Computed values

Q: What does PBE0-D3(BJ)//ωB97X-D3(BJ) give for the gas-phase dissociative ionization e⁻ + TaO2H → Ta(O)H + O⁺ + 2 e⁻ (remark: not checked against measurements; a ground state's spin is unsure)?
A: The minimum energy thermochemically required for the reaction at 0 K is 20.86 eV.

Task: estimate the HISS result for N occupying the oxygen site in amorphous 2:1:3 In-Ga-Zn oxide (Fermi level at the conduction-band minimum, relative to ½N2 and ½O2) (remark: a learned potential made the glass; not checked against measurements, and a related check on crystals missed; a single hole may be bound too weakly).
Answer: σ(E_f) over sites, q = 0 0.24 eV

Task: estimate the HSE06 on r2SCAN geometries result for an O atom (bonded to 1 In and 3 Zn; 3.15 Å from the defect) at interstitial H (charge -1; as a hydroxyl; nearest metals In at 2.5 Å, Ga at 2.5 Å, Ga at 2.6 Å, Zn at 2.6 Å and In at 3.1 Å) in amorphous InGaZnO4 with a low mass density of 5.53 g cm⁻³ (remark: such values missed their lab check; a learned potential made the glass; metals trap two of the electrons, and in HSE06 such forms are almost never as stable as charge +1; includes a lasting rearrangement of the glass).
Answer: electric quadrupole coupling constant C_Q of the O-17 nucleus 2.44 MHz

Q: What does transition-state theory on RPBE with r2SCAN+rVV10's prefactor give for a lone Cu adatom on the Zn-alloyed Ta(110) surface, with Zn in 25% of top-layer sites (remark: not checked against measurements; the added element's arrangement is assumed)?
A: The rate constant k_hop(25 °C) per path, easiest direction is 340000 s⁻¹, the rate constant k_hop(100 °C) per path, easiest direction is 8.5e+06 s⁻¹, the rate constant k_hop(250 °C) per path, easiest direction is 3.3e+08 s⁻¹ and the rate constant k_hop(400 °C) per path, easiest direction is 2.5e+09 s⁻¹.